Crystal & Symmetry & System & Functional & Remark & Result \\
\hline
α-cristobalite SiO$_{2}$(101) surface with 4.9 single silanol groups per nm² & - & Si atom (in C4H13N2O3Si; bonded to H and 2 N, and to O of the surface) of the adsorbed product of the step O-SiH(NMe2)2* + O3 → O-SiH(NMe2)(NMeCH2-OOOH)* (earlier: SiH(NMe2)3 binds at O-H and loses NMe2 as HNMe2), coverage 0.61 per nm² & HSE06 ΔSCF on r2SCAN+rVV10 geometries & its lab check passed, but had no case like this; the product may have lower forms & Si 2p3/2 core ionization energy (relative to the vacuum level of the surface with no adsorbate, calibrated using one experimental peak) 107.50 eV; XPS chemical shift of Si 2p3/2 from the substrate component -1.19 eV \\
amorphous 2:1:1 indium-gallium-zinc oxide & - & Zn atom (bonded to 5 O; to 4 O without the defect; 3.57 Å from the defect) at an O vacancy (charge 0; the missing O was bonded to 3 In and 1 Zn; nearest metals In at 1.8 Å, Zn at 2.1 Å, In at 2.3 Å, In at 2.3 Å and Ga at 3.3 Å) & HSE06 on r2SCAN geometries & such values missed their lab check; a learned potential made the glass & C_Q(⁶⁷Zn) -30.1 MHz \\
clean Ru(0001) & - & C atom (in C5O5W; bonded to O and W, and to 2 Ru of the surface) of the adsorbed product of the step W(CO)6 → W(CO)5* + CO*, coverage 0.99 per nm² & r2SCAN+rVV10 & the product may have lower forms & C–O bond length 1.22 Å; C–W bond length 2.09 Å; d$_{min}$(C_ads–Ru_surf) 2.17 Å; max. C-Ru bond length (adsorbate-substrate) 2.36 Å; height above the topmost non-hydrogen atom of the adsorbate-free surface 1.8 Å \\
hexagonal GaN & - & complex of Li replacing Ga and Fe replacing Ga, in its lowest form at each charge & DD-r2SCAN & the spin is unsure; not checked against measurements & (0/-1) CTL above the VBM 0.92 eV; pressure coefficient of the (0/-1) transition level relative to the valence band maximum -4 meV/GPa; pressure coefficient of E$_{C}$ − ε(0/-1) 42 meV/GPa \\
HfF$_{4}$(100) & - & ligand transfer F* + Sn(CH3)4 → CH3* + SnF(CH3)3, which hands CH3 to a top Hf atom (originally bonded to 6 F), 1.52 nm² cell & HSE06-D3(BJ)//r2SCAN+rVV10 & not checked against measurements & E$_{ads}$ before reaction (negative = bound) -0.52 eV; ΔE$_{rxn}$ (separated reactants → separated products) 1.16 eV; E(adsorbed products) − E(separated reactants) -0.58 eV; ΔE$_{des}$ of the gaseous product 1.74 eV \\
Rh(Me-amd)(CO)2 adsorbed on Rh(111) precovered with 11.4 Al per nm² & - & 1.57 nm² cell, Me-amd: N,N'-dimethylacetamidinate & optB88-vdW//rev-vdW-DF2 & the same calculation in rev-vdW-DF2 missed its lab check on clean surfaces; the surface itself rearranges; the layer rearranges into a higher form than its reference, and a lower one may exist; an adsorbed state may be short-lived; it may split as it lands; a ligand is bound by another atom than usual; the layer has a lower arrangement that the search missed; the search may have missed a lower arrangement of the layer; it binds differently on the clean surface & change in adsorption energy relative to the clean surface (positive = weaker binding) -0.24 eV \\
a-InGaZnO$_{4}$ terminated by OH at an areal density of 6.9 nm⁻² & - & band of the O-H stretch of OH bonded to Al and Zn (one mode per cell) at the reacting site after the step O-AlCl2* + H2O → O-AlCl(OH)* + HCl (earlier: AlCl3 monomer binds at O-H and loses Cl as HCl), 1.2 nm² cell & r2SCAN+rVV10 & not checked against measurements; one small patch, and a learned potential made the glass; noisy force constants; the product may have lower forms & absolute IR intensity A per cell (E-field perpendicular to the surface) 0.8 km/mol \\
argutite (GeO$_{2}$) & - & vanadium replacing Ge, charge -1, spin 1, about D2h symmetry & DD-PBE0 on HSE06 geometries & - & combined contribution of all germanium atoms to the net spin magnetisation 0.04 electrons; combined contribution of all oxygen atoms to the net spin magnetisation 0.14 electrons; combined contribution of all vanadium atoms to the net spin magnetisation 1.82 electrons \\
bare, unpassivated (100) TiN & - & surface Ti atom (bonded to 5 N and H, and to Si of the adsorbate; 0.1 Å below the adsorbate-free surface's top heavy atom) beside the adsorbed product of the step Si2H6 → SiH3* + SiH3*, coverage 0.86 per nm² & PBEsol ΔSCF on r2SCAN+rVV10 geometries & its lab check passed, but had no case like this; the product may have lower forms & XPS chemical shift of Ti 2p3/2 from the substrate component 0.07 eV \\
N$_{5}$Ta$_{4}$ & I4/m & Nb diffusing interstitially & r2SCAN & not checked against measurements & activation energy for migration in the [001] direction 5.06 eV; upper bound on the barrier to 3D long-range migration, E$_{m}$ 5.15 eV; formation energy of the highest transition state for Nb migration, referenced to bulk Nb 5.63 eV \\
monoclinic O$_{2}$Zr & P2$_{1}$/c & complex of a H interstitial and La replacing Zr, charge +1, spin 1/2, about C1 symmetry, nucleus: H with 1 O at 0.98 Å, 1 Zr at 2.34 Å and 1 La at 2.86 Å, part of the defect, 3.98 Å from the atom with the most spin & HSE06 & a lower, rearranged state exists & smallest-magnitude principal value of the ¹H hyperfine tensor -0.78 MHz; middle principal ¹H HFC value by magnitude -0.98 MHz; strongest principal component of the ¹H hyperfine interaction 1.71 MHz \\
the gas-phase protolysis Al(CH3CH(CH3)O)(CH3)2 + CH3C(O)OH → Al(CH3CH(CH3)O)(CH3C(O)O)(CH3) + CH4 & - & - & transition-state theory with Eckart tunneling on r2SCAN-D4//ωB97X-D3(BJ) & the same calculation in ωB97M-V missed its lab check on rates; overstated, as the saddle lies below the reactants & log₁₀ of the rate coefficient in cm³ molecule⁻¹ s⁻¹ at 100 °C in the high-pressure limit -9.5; log₁₀ of the rate coefficient in cm³ molecule⁻¹ s⁻¹ at 200 °C in the high-pressure limit -9.4; log₁₀ of the rate coefficient in cm³ molecule⁻¹ s⁻¹ at 300 °C in the high-pressure limit -9.4; log₁₀ of the rate coefficient in cm³ molecule⁻¹ s⁻¹ at 400 °C in the high-pressure limit -9.7 \\
lone F atom on free-standing monolayer h-BN with a four-atom defect hole consisting of one N site and its three neighbouring sites & - & - & RPBE-D3(0) on r2SCAN+rVV10 geometries & barely checked against measurements; a lower site may be missing & E(host) + E(free atom) − E(host + atom) at the lowest-energy site 3.18 eV; energy relative to ½ F$_{2}$, at its deepest site -2.20 eV; lowest-energy-site energy relative to adsorption on the pristine layer -1.39 eV \\
ordered Hf$_{0.5}$Zr$_{0.5}$O$_{2}$ & Pc & Pt replacing Hf, polar orthorhombic phase, Hf and Zr in alternate (001) planes, charge -1, spin 1/2, about C1 symmetry, nucleus: O with 2 Zr at 2.06 to 2.16 Å and 1 Hf at 2.10 Å, 2.63 Å from the atom with the most spin & HSE06 & - & ¹⁷O Fermi contact term -25.6 MHz; A$_{dip}$(¹⁷O) (A∥ = A$_{iso}$ + 2A_dip) -6.78 MHz; ¹⁷O NQCC -1.56 MHz; EFG asymmetry parameter η 0.83; Voronoi spin population of the atom 0.046 electrons; net s-electron spin within the atom's projector augmented-wave sphere 0.003 electrons \\
interstitial Co in amorphous Nb$_{2}$O$_{5}$ & - & charge +3, Fermi level at mid-gap, mean over cells' lowest sites & HSE06 on r2SCAN geometries & not checked against measurements; a learned potential made the glass; the glass settled further in some cells & E$_{sol}$ (ref. free Co atom) -5.75 eV \\
an intermediate of the gas-phase ligand exchange RhF6 + Al(C2H5)3 → Rh(C2H5)F5 + Al(C2H5)2F & - & quartet, whose only reacting bonds are the old Rh-F and the new Al-F, off the path & ωB97M-V//ωB97X-D3(BJ) & not checked against measurements & relative enthalpy at 298 K (vs. separated reactants) -617.0 kJ/mol \\
amorphous 3:2:1 indium-gallium-zinc oxide & - & O atom (bonded to 2 In and 1 Ga; 3.00 Å from the defect) at an O vacancy (charge +2; the missing O was bonded to 4 In; nearest metals In at 2.3 Å, In at 2.5 Å, In at 2.6 Å, In at 2.9 Å and In at 3.2 Å) & r2SCAN & such values missed their lab check; a learned potential made the glass & ¹⁷O C_Q 4.34 MHz; EFG asymmetry parameter η 0.45 \\
neutral Si–N hydrolysis of Si(OH)$_{3}$-NHSiH$_{3}$ (Si3N4 cluster model) in water & - & 4 further explicit waters, in pure water, an alternative to the lowest path found, associative path & ωB97M-V/SMD//B3LYP-D4 & this method missed its lab check; ωB97M-V's Si-N barriers are far below those from measured etch rates & effective activation Gibbs energy at 25 °C (maximum rise above the lowest preceding minimum, reactants included) 88.0 kJ/mol \\
P & Cmce & black-phosphorus-type structure, axes a < c < b, in tension along [100], other stresses relaxed & rev-vdW-DF2 & the same calculation in r2SCAN+rVV10 missed its lab check; in r2SCAN+rVV10 an instability sets in before the peak & theoretical tensile strength, taken at the first true-stress peak 17.5 GPa \\
HCl* → Cl* + H* on Si-terminated Mo$_{3}$Si(110) with 8.9 C/nm² precoverage & - & 1.35 nm² cell & r2SCAN+rVV10//rev-vdW-DF2 & the same calculation in rev-vdW-DF2 missed its lab check on clean surfaces' barriers; the surface itself rearranges; may include a further rebuilding of the surface; any barrier to entering the layer is left out & transition-state energy referenced to the vapour-phase reactant -0.12 eV \\
HfO$_{2}$/SiO$_{2}$ on Si$_{0.75}$Ge$_{0.25}$(001) pseudomorphically strained to Si & - & Si atom (bonded to 3 Si at 2.36 to 2.38 Å and 1 Ge at 2.42 Å; 5.6 Å from the defect's centre; 1.7 Å into the Si0.75Ge0.25 from the Si0.75Ge0.25/SiO2 interface at the channel's upper face) at interstitial H (charge 0; spin moment 1 μB; 1.4 Å into the amorphous SiO2 from the Si0.75Ge0.25/SiO2 interface at the channel's upper face) in a stack & PBEsol ΔSCF on HSE06 geometries & atoms' shifts narrowly missed their lab check; one small model of the interface; the alloy is an ordered stand-in; the mean of any spin-split line; the frozen core made Si's shifts 12% too large in test molecules & Si 2p BE shift vs. the same atom without the defect -0.03 eV \\
Ta2AlC & P63/mmc & Cd on C's site & r2SCAN & - & Cd magnetic moment 0 μB; V$_{rel}$ 21.8 Å3; shortest Cd-Ta interatomic distance 2.48 Å; shortest Cd-C interatomic distance 3.09 Å \\
GaAlAs2 (P-4m2) with Cd on 12.5% of the Al sites (1.4×10²¹ cm⁻³) & - & ordered alloy, periodic array of neutral dopants, at the undoped r2SCAN lattice, no spin-orbit coupling & r2SCAN & not checked against measurements & energy of the lowest VBM-derived level in the doped crystal relative to the undoped VBM -0.707 eV; spectral weight w of the lowest-lying state split from the VB edge 10 %; doping shift ΔE$_{v}$ of the second-lowest-energy component of the split VB edge 0.193 eV; spectral weight of the second-lowest sublevel of the split valence band edge 87 % \\
hydroxylated wz-ZnO ((10$\bar{1}$0)) with surface densities of 3.0 terminal OH, 3.0 bridging OH and 3.0 H$_{2}$O per nm² & - & reaction O-H* + ZrCp(NMe2)3 → O-Zr(C5H5)(NMe2)2* + HNMe2 (first ligand exchange), 1.34 nm² cell & r2SCAN+rVV10 & - & Zr–O distance for the bond formed in the reaction, in the product 2.14 Å \\
2H-AlN & - & Pt replacing Al, charge +1, spin 1, about C3v symmetry, nucleus: Al with 4 N at 1.88 to 1.94 Å, 3.22 Å from the atom with the most spin, mean of 3 alike & r2SCAN on HSE06 geometries & - & quadrupole coupling constant C$_{Q}$(²⁷Al) 3.70 MHz; Voronoi spin population of the atom 0.004 electrons \\
hydroxylated monoclinic HfO$_{2}$($\bar{1}$11) with 2.3 singly coordinated (terminal) OH, 2.3 bridging OH and 2.3 H$_{2}$O per nm² & - & reaction O-H* + AlMe2(OiPr) → O-AlMe(OiPr)* + CH4 (first ligand exchange), 1.31 nm² cell & HSE06-D3(BJ)//r2SCAN+rVV10 & r2SCAN+rVV10 missed its lab check on barriers; other bonds change too & activation barrier from the adsorbed state 0.67 eV \\
H occupying a single Si vacancy 3.1 Å below the δ-Ni$_{2}$Si(100) surface with Ni termination & - & axes b < a < c, H sits at the side of the vacancy, whose formation is included & rev-vdW-DF2 & this method missed its lab check on pure metals; the clean slab may be magnetic & E$_{f}$(H_Si) with μ_H = ½ E(H$_{2}$, g) and μ_Si from bulk Si 2.34 eV \\
amorphous In-Zn oxide (In:Zn = 1:5) & - & O atom (of a hydroxyl; neighbours Zn at 1.97 Å (which has 4 O), Zn at 2.01 Å (4 O), Zn at 2.06 Å (4 O); H at 1.006 Å; 1.01 Å from the defect) at interstitial H (charge +1; as a hydroxyl; nearest metals Zn at 2.2 Å, Zn at 2.3 Å, Zn at 2.4 Å, Zn at 2.5 Å and Zn at 2.6 Å) & HSE06 ΔSCF on r2SCAN geometries & a learned potential made the glass; without the cell's charged background, about 0.2 eV higher per unit of positive charge & oxygen 1s core-level binding energy minus its mean value in the film without defects 1.72 eV \\
alpha-Al2O3 & R-3c & C on O's site, net spin 1 μB at charge -1 and 0 μB at charge -2, in a metastable form at charge -1 & r2SCAN & this method missed its lab check & (-1/-2) CTL above the VBM 3.52 eV; (-1/-2) CTL below the CBM 3.63 eV \\
CH2CH2OH adsorbed on Ir(111) precovered with 1.9 (Cp) per nm² & - & 1.61 nm² cell & optB88-vdW//rev-vdW-DF2 & the same calculation in rev-vdW-DF2 missed its lab check on clean surfaces; the layer has a lower arrangement that the search missed; the clean surface's cell may differ in width & change in adsorption energy relative to the clean surface (positive = weaker binding) 0.18 eV \\
clean ZnS(110) in the B3 (zinc-blende) structure & - & etch step SF4(g) → F (on 1 Zn) + SF3 (on 1 S and 1 Zn) (SF4 breaking its S-F bond), 1.22 nm² cell & transition-state theory on RPBE//r2SCAN+rVV10 & not checked against measurements & log10 of the rate of passing over the activation barrier in s⁻¹ per available site, gas reactant at 1 Torr, 25 °C -22.8; log10 of the rate of passing over the activation barrier in s⁻¹ per available site, gas reactant at 1 Torr, 250 °C -12.5; log10 of the rate of passing over the activation barrier in s⁻¹ per available site, gas reactant at 1 Torr, 600 °C -6.8 \\
RuSi & Pm$\bar{3}$m & Pt diffusion via vacancies, on Si's site, paired with a vacancy of Si & r2SCAN & - & q$_{Bader}$(Pt) at the transition state -1.77 e; Pt magnetic moment at the saddle point 0 μB; relaxation volume ΔV$_{rel}$ at the transition state 6.6 Å3; shortest Pt-Si interatomic distance at the saddle point 2.27 Å; shortest Pt-Ru interatomic distance at the saddle point 2.59 Å \\